Relaxed structures from a DFT study of these cases:
- a Si dangling bond (backed by two Si and one O) with Sb in place of the Si near the interface of Al2O3 on Si(001)
- a Si dangling bond (backed by two Si and one O) near the interface of Al2O3 on Si(001)

They can include metastable forms and reference structures, such as a clean host or a free molecule. Learned potentials proposed many of the starting structures, and made any amorphous part.

A periodic cell (Al54H3O93SbSi103, charge -2), relaxed in HSE06:
254
Lattice="10.8885 0 0 0 10.8885 0 0.0498 0.3116 31.9149" pbc="T T T"
O 4.074 7.087 0.144
Si 0.18 5.492 0.348
Sb 3.514 2.196 0.504
Si 8.403 2.587 0.548
Si 5.144 5.907 0.544
Si 6.031 10.431 0.523
Si 10.739 0.453 0.688
Si 3.077 8.255 0.718
Si 7.767 8.76 0.66
Si 6.9 1.339 1.844
Si 9.676 4.182 1.79
Si 1.391 6.979 1.788
Si 6.855 6.951 1.843
Si 1.527 1.506 1.943
Si 4.157 4.233 1.881
Si 9.54 9.691 1.881
Si 4.345 9.681 2.01
Si 5.576 2.856 3.14
Si 8.285 5.556 3.129
Si 0.095 2.858 3.243
Si 2.727 5.572 3.189
Si 0.085 8.32 3.187
Si 2.852 0.11 3.254
Si 8.262 0.135 3.33
Si 5.576 8.238 3.354
Si 6.954 4.18 4.545
Si 9.605 6.941 4.541
Si 4.203 1.525 4.555
Si 9.657 1.492 4.633
Si 1.433 4.228 4.611
Si 4.141 6.872 4.597
Si 1.481 9.625 4.595
Si 6.923 9.629 4.677
Si 2.826 2.857 5.935
Si 5.557 5.529 5.91
Si 0.075 5.596 5.946
Si 0.129 0.111 5.952
Si 5.532 0.149 5.956
Si 8.291 2.863 5.965
Si 2.811 8.252 5.959
Si 8.289 8.27 5.986
Si 1.47 1.488 7.312
Si 6.91 1.499 7.321
Si 4.191 4.206 7.295
Si 9.631 4.224 7.328
Si 1.453 6.925 7.333
Si 6.889 6.906 7.305
Si 4.166 9.648 7.302
Si 9.653 9.655 7.317
Si 2.81 0.113 8.675
Si 8.283 0.127 8.671
Si 0.098 2.846 8.678
Si 5.534 2.861 8.668
Si 2.837 5.561 8.668
Si 8.258 5.571 8.681
Si 0.107 8.308 8.683
Si 5.536 8.29 8.663
Si 4.174 1.486 10.009
Si 1.465 4.208 10.024
Si 6.895 4.214 10.042
Si 4.185 6.927 10.047
Si 9.615 6.965 10.024
Si 6.916 9.65 10.02
Si 9.619 1.492 10.066
Si 1.443 9.661 10.069
Si 5.57 0.16 11.346
Si 0.096 5.599 11.345
Si 2.801 2.824 11.371
Si 8.221 2.844 11.417
Si 5.583 5.598 11.42
Si 2.809 8.282 11.401
Si 8.26 8.303 11.417
Si 0.076 0.126 11.452
Si 4.21 4.164 12.679
Si 9.585 4.28 12.683
Si 4.226 9.678 12.66
Si 1.447 1.506 12.794
Si 6.869 1.475 12.819
Si 1.426 6.922 12.76
Si 6.946 6.954 12.836
Si 9.562 9.673 12.829
Si 10.876 2.927 14.038
Si 2.863 5.506 13.99
Si 0.032 8.269 14.14
Si 5.568 8.41 14.09
Si 2.901 10.989 14.05
Si 5.493 2.855 14.161
Si 8.319 5.561 14.205
Si 8.185 11.026 14.256
Si 1.466 4.187 15.34
Si 4.193 6.954 15.251
Si 1.481 9.665 15.343
Si 9.527 1.647 15.508
Si 6.883 4.186 15.525
Si 4.124 1.482 15.56
Si 9.628 6.947 15.656
Si 6.792 9.691 15.705
Si 0.499 0.597 16.382
Si 2.168 2.291 16.567
Si 5.741 5.893 16.635
Si 2.708 8.126 16.596
Si 0.541 5.806 16.727
Si 8.004 8.11 17.005
Si 5.612 0.447 17.099
Si 7.99 2.716 17.052
O 1.598 7.012 17.111
O 6.887 6.918 17.256
O 6.985 1.386 17.511
H 0.181 0.306 17.808
H 4.981 5.329 17.766
O 3.601 8.7 17.796
O 2.148 2.372 18.227
O 0.443 5.054 18.173
O 8.547 8.763 18.367
O 8.334 3.336 18.477
O 5.19 0.407 18.73
Al 1.595 0.87 19.29
Al 0.992 3.647 19.269
O 1.478 10.049 19.292
Al 7.017 0.886 19.431
Al 3.724 8.259 19.459
O 8.771 0.598 19.613
O 5.419 7.595 19.635
O 0.319 2.051 19.7
O 2.421 4.671 19.669
O 5.31 4.733 19.84
Al 1.121 6.063 19.759
O 7.896 5.582 19.885
Al 8.638 9.604 19.929
O 2.226 7.485 19.989
Al 6.232 6.125 20.099
O 10.671 7.231 20.093
Al 7.694 3.752 20.172
O 6.587 2.32 20.308
O 6.907 10.135 20.275
Al 4.412 0.241 20.426
Al 0.841 8.797 20.368
O 2.865 1.08 20.52
O 0.124 4.73 20.515
Al 3.841 4.436 20.637
Al 9.82 1.564 20.657
Al 9.137 6.57 20.737
O 4.274 9.426 20.667
O 10.153 9.631 20.809
Al 6.007 8.724 20.962
O 8.083 8.075 21.084
O 9.083 3.096 21.192
O 4.105 3.025 21.664
O 6.113 6.6 21.826
O 5.268 0.736 21.892
O 10.577 0.903 22.073
Al 2.692 1.986 22.05
Al 5.844 2.517 22.093
O 6.94 4.054 22.063
O 3.406 5.519 22.051
O 1.345 9.206 22.127
O 1.478 3.275 22.241
Al 10.516 4.38 22.171
O 9.097 5.643 22.268
Al 10.588 10.007 22.537
O 6.197 9.144 22.718
Al 4.665 6.468 22.796
O 7.379 1.671 22.909
Al 8.184 8.418 22.892
Al 6.672 10.936 22.901
Al 8.335 3.128 22.995
Al 2.181 4.681 23.034
O 0.724 5.633 23.063
Al 7.219 5.56 23.137
O 3.964 7.964 23.248
O 9.975 8.285 23.189
O 8.344 10.199 23.218
O 2.05 0.985 23.325
Al 2.406 8.756 23.416
O 10.08 3.127 23.481
Al 0.315 1.688 23.637
O 5.339 2.768 23.984
O 5.482 5.55 24.012
Al 10.882 6.984 23.984
O 7.619 7.15 23.979
O 7.963 4.344 24.338
Al 4.948 9.21 24.254
O 10.668 10.819 24.269
O 2.976 4.064 24.442
O 5.76 10.836 24.486
O 1.447 7.858 24.599
O 3.207 9.835 24.593
Al 4.728 4.208 24.769
Al 9.048 10.495 24.846
Al 2.182 0.443 25.09
Al 5.115 1.441 25.086
O 1.015 1.992 25.378
O 10.225 6.14 25.369
O 3.472 1.551 25.575
Al 8.834 5.09 25.643
O 5.607 8.283 25.626
Al 7.315 7.702 25.673
O 8.48 9.062 25.68
Al 2.291 3.129 25.924
O 8.463 0.633 26.162
Al 1.911 8.39 26.271
O 4.48 4.425 26.526
O 1.775 4.906 26.501
O 7.673 6.125 26.465
O 1.463 10.195 26.453
O 5.859 2.051 26.581
O 3.37 7.401 26.837
O 9.836 4.271 26.881
Al 0.26 5.703 26.959
Al 7.331 1.408 27.225
Al 3.251 5.633 27.174
O 0.669 7.512 27.168
Al 8.174 9.786 27.348
Al 5.09 8.119 27.425
O 2.87 2.81 27.624
O 7.156 8.327 27.607
Al 4.701 2.887 27.707
Al 0.439 10.908 27.776
O 9.904 9.792 27.889
Al 9.667 3.039 28.086
O 7.953 2.676 28.224
Al 7.52 6.647 28.189
O 7.029 10.908 28.233
O 5.603 6.595 28.318
O 10.571 1.548 28.39
O 4.646 9.464 28.371
Al 10.561 8.197 28.464
O 9.271 7.061 28.631
O 0.427 5.438 28.781
O 4.467 1.399 28.869
O 1.837 11.095 28.938
Al 2.724 1.733 29.004
O 5.576 3.826 28.969
O 3.227 5.313 28.978
Al 5.422 10.774 29.15
O 7.91 5.247 29.255
Al 4.951 5.426 29.454
Al 7.242 3.673 29.561
O 9.91 3.605 29.746
Al 9.683 5.554 29.659
O 0.621 8.735 29.74
Al 1.705 4.676 29.761
O 1.6 2.849 29.877
Al 10.87 2.129 30.199
Al 1.486 10.034 30.341
O 5.761 10.839 30.86
O 0.457 0.471 31.046
O 5.584 5.593 31.031
O 7.548 3.186 31.172
O 9.954 6.242 31.236
H 8.253 8.691 31.2
O 1.427 5.122 31.41
O 2.651 9.578 31.478
O 9.808 1.98 31.878

A periodic cell (Al54H3O93SbSi103), relaxed in HSE06:
254
Lattice="10.8885 0 0 0 10.8885 0 0.0498 0.3116 31.9149" pbc="T T T"
O 4.087 7.12 0.117
Sb 2.94 2.921 0.407
Si 0.297 5.345 0.417
Si 8.407 2.584 0.518
Si 5.164 5.958 0.536
Si 6.044 10.435 0.489
Si 7.78 8.786 0.639
Si 10.715 0.438 0.651
Si 3.081 8.282 0.691
Si 6.908 1.353 1.827
Si 9.666 4.158 1.808
Si 1.432 6.969 1.773
Si 6.863 6.996 1.832
Si 9.528 9.71 1.883
Si 1.415 1.547 1.986
Si 4.18 4.417 2.035
Si 4.35 9.692 1.99
Si 8.287 5.594 3.111
Si 2.886 0.167 3.227
Si 5.569 2.847 3.156
Si 0.073 8.316 3.15
Si 8.24 0.151 3.34
Si 0.037 2.884 3.331
Si 2.714 5.678 3.316
Si 5.579 8.277 3.36
Si 6.926 4.238 4.519
Si 9.601 6.965 4.545
Si 1.453 9.679 4.534
Si 4.191 1.556 4.594
Si 9.597 1.511 4.677
Si 1.415 4.26 4.653
Si 4.141 6.972 4.663
Si 6.914 9.655 4.695
Si 0.109 0.134 5.949
Si 5.54 5.572 5.924
Si 5.525 0.171 5.98
Si 2.809 2.889 5.965
Si 8.232 2.904 5.974
Si 0.053 5.63 5.971
Si 8.283 8.293 5.994
Si 2.787 8.352 5.972
Si 1.448 1.508 7.321
Si 6.884 1.534 7.344
Si 4.18 4.242 7.31
Si 9.594 4.259 7.336
Si 6.884 6.935 7.32
Si 1.435 6.982 7.332
Si 4.148 9.699 7.336
Si 9.644 9.677 7.326
Si 2.788 0.152 8.702
Si 8.272 0.156 8.674
Si 0.069 2.872 8.675
Si 5.513 2.895 8.69
Si 2.819 5.606 8.664
Si 8.239 5.602 8.704
Si 0.09 8.338 8.702
Si 5.52 8.317 8.672
Si 4.154 1.522 10.028
Si 1.443 4.241 10.013
Si 9.601 6.993 10.04
Si 6.903 9.678 10.024
Si 9.605 1.516 10.075
Si 6.88 4.24 10.059
Si 4.171 6.953 10.055
Si 1.428 9.687 10.085
Si 5.556 0.186 11.351
Si 2.777 2.859 11.377
Si 8.207 2.866 11.428
Si 0.081 5.621 11.352
Si 5.566 5.622 11.431
Si 2.795 8.304 11.41
Si 8.243 8.33 11.426
Si 0.061 0.15 11.464
Si 4.192 4.188 12.686
Si 9.573 4.3 12.691
Si 4.216 9.697 12.663
Si 1.432 1.53 12.8
Si 6.857 1.494 12.826
Si 1.413 6.94 12.768
Si 6.933 6.975 12.843
Si 9.55 9.693 12.84
Si 10.864 2.947 14.046
Si 2.848 5.525 14
Si 2.889 11.007 14.049
Si 10.906 8.282 14.148
Si 5.556 8.428 14.094
Si 5.477 2.872 14.161
Si 8.305 5.578 14.212
Si 8.173 0.155 14.262
Si 1.458 4.198 15.35
Si 4.181 6.972 15.254
Si 1.472 9.678 15.343
Si 9.517 1.663 15.509
Si 6.867 4.2 15.527
Si 4.119 1.49 15.557
Si 9.621 6.955 15.666
Si 6.787 9.699 15.706
Si 0.486 0.607 16.381
Si 2.164 2.293 16.562
Si 5.725 5.906 16.638
Si 2.698 8.139 16.602
Si 0.535 5.813 16.744
Si 7.976 2.726 17.05
Si 7.996 8.116 17.01
Si 5.61 0.448 17.093
O 1.586 7.027 17.11
O 6.877 6.925 17.255
O 6.981 1.39 17.501
H 0.169 0.306 17.805
H 4.959 5.346 17.767
O 3.601 8.705 17.797
O 2.159 2.362 18.22
O 0.45 5.054 18.187
O 8.536 8.766 18.373
O 8.314 3.34 18.476
O 5.201 0.392 18.723
Al 1.599 0.854 19.285
Al 1.02 3.631 19.259
O 1.473 10.034 19.282
Al 7.022 0.883 19.423
Al 3.727 8.251 19.458
O 8.776 0.596 19.605
O 5.423 7.588 19.633
O 0.328 2.043 19.687
O 2.453 4.654 19.652
O 5.351 4.708 19.838
Al 1.137 6.044 19.772
O 7.903 5.584 19.882
Al 8.639 9.613 19.931
O 2.232 7.471 19.988
Al 6.24 6.123 20.089
O 10.678 7.206 20.102
Al 7.67 3.753 20.167
O 6.584 2.303 20.314
O 6.906 10.145 20.296
Al 4.429 0.223 20.416
Al 0.843 8.78 20.358
O 2.883 1.062 20.501
O 0.187 4.69 20.543
Al 9.824 1.573 20.64
Al 3.868 4.417 20.62
Al 9.126 6.588 20.729
O 4.279 9.412 20.671
O 10.156 9.616 20.808
Al 6.013 8.716 20.963
O 8.074 8.079 21.083
O 9.076 3.101 21.182
O 4.114 3.014 21.66
O 6.115 6.583 21.823
O 5.248 0.724 21.908
Al 2.743 1.929 22.049
O 3.403 5.487 22.044
O 10.592 0.901 22.051
Al 5.847 2.499 22.086
O 6.938 4.042 22.068
O 1.356 9.185 22.118
Al 10.473 4.388 22.164
O 1.485 3.168 22.331
O 9.092 5.656 22.261
Al 10.613 10.006 22.525
O 6.2 9.127 22.725
Al 4.66 6.445 22.783
O 7.371 1.656 22.914
Al 8.191 8.414 22.889
Al 6.667 10.919 22.901
Al 8.325 3.111 22.992
Al 2.178 4.636 23.022
O 0.723 5.595 23.062
Al 7.217 5.556 23.127
O 3.975 7.945 23.249
O 9.981 8.281 23.186
O 8.339 10.19 23.232
O 2.097 0.908 23.307
Al 2.416 8.733 23.405
O 10.065 3.13 23.471
Al 0.37 1.733 23.56
O 5.334 2.75 23.991
O 5.486 5.55 24.015
Al 10.888 6.968 23.954
O 7.634 7.141 23.981
O 7.959 4.34 24.338
Al 4.961 9.179 24.259
O 10.696 10.812 24.251
O 2.994 4.066 24.447
O 5.753 10.814 24.494
O 1.458 7.82 24.583
O 3.203 9.77 24.646
Al 4.745 4.2 24.761
Al 9.082 10.478 24.833
Al 2.17 0.414 25.059
Al 5.101 1.417 25.077
O 1.022 1.993 25.335
O 10.239 6.145 25.363
O 3.461 1.52 25.591
Al 8.847 5.092 25.62
O 5.639 8.273 25.648
Al 7.343 7.691 25.665
O 8.51 9.049 25.695
Al 2.296 3.113 25.883
O 8.51 0.602 26.187
Al 1.948 8.381 26.227
O 1.447 10.177 26.422
O 4.5 4.406 26.533
O 1.793 4.896 26.498
O 7.697 6.118 26.475
O 5.856 2.021 26.581
O 3.401 7.383 26.839
O 9.852 4.284 26.878
Al 0.283 5.708 26.925
Al 3.271 5.621 27.149
Al 7.337 1.383 27.198
O 0.717 7.504 27.181
Al 5.116 8.1 27.428
Al 8.198 9.77 27.35
O 2.847 2.807 27.61
O 7.192 8.315 27.646
Al 4.699 2.875 27.685
Al 0.414 10.878 27.7
O 9.923 9.754 27.935
Al 9.679 3.011 28.024
O 7.971 2.657 28.195
Al 7.557 6.631 28.192
O 7.039 10.899 28.234
O 10.592 1.526 28.336
O 5.636 6.576 28.338
O 4.656 9.429 28.397
Al 10.601 8.161 28.483
O 9.323 7.004 28.642
O 4.444 1.368 28.85
O 0.481 5.387 28.774
Al 2.707 1.627 28.883
O 1.795 11.014 28.9
O 5.585 3.789 28.972
O 3.251 5.269 28.981
Al 5.434 10.76 29.125
O 7.934 5.227 29.284
Al 4.981 5.398 29.442
Al 7.261 3.643 29.523
Al 9.73 5.492 29.622
O 9.953 3.552 29.702
Al 1.74 4.566 29.66
O 0.607 8.623 29.835
O 1.645 2.738 29.879
Al 10.867 2.055 30.125
Al 1.459 9.974 30.317
O 5.74 10.888 30.848
O 0.442 0.44 31.025
O 7.558 3.177 31.147
O 5.526 5.533 31.064
O 10.202 6.086 31.194
H 8.255 8.721 31.176
O 1.59 4.769 31.511
O 2.645 9.624 31.478
O 9.798 1.965 31.86
